{"formula": "beta-Si3N4", "sg": "P63/m", "case": "C on N's site next to interstitial O, charge -1, on the N site with 3 Si at 1.73 to 1.74 Å", "xc": "r²SCAN", "remark": "such values missed their lab check", "initial-state chemical shift of the N 1s binding energy with respect to the defect-free host, averaged over 2 atoms located 2.5 Å from the center of the defect [eV]": -1.07, "initial-state chemical shift of the N 1s binding energy with respect to the defect-free host, averaged over 2 atoms located 2.8 Å from the center of the defect [eV]": -0.52, "N 1s binding energy shift from the defect-free crystal in the initial-state approximation, for one atom 3.2 Å from the defect centre (lower value of 2 site types at this distance) [eV]": -0.77, "nitrogen 1s initial-state chemical shift in binding energy, referenced to the perfect lattice and averaged over the 2 atoms in the higher-valued of 2 distinct sets lying 3.2 Å from the centre of the defect [eV]": -0.47, "initial-state chemical shift of the N 1s binding energy with respect to the defect-free host, averaged over 2 atoms located 3.5 Å from the center of the defect [eV]": -0.46, "initial-state ΔBE(N 1s) vs. defect-free crystal (single atom at r = 3.6 Å from defect center) [eV]": -0.26}